r2SCAN meta-GGA gives Ag₂GeMgO₄ (I-4) a crystallographic density Dx of 5.69 g/cm³, a decomposition energy (negative if stable) of 44 meV atom⁻¹ and an atomization energy per atom of 4.30 eV/atom. the study of adsorption in HSE06 (starting from r2SCAN's structures) gives a BaMgO₂(010) slab (Cmcm) (remark: at this coverage) a HSE06 adsorption energy of H of 0.344 eV. r2SCAN meta-GGA predicts that Ag₄Zn₂Zr₃ (Cccm) has a cell volume per atom of 17.9 A^3/atom. r2SCANh gives V4O7 (P-1) a total magnetic moment per atom of 0.55 μ_B/atom.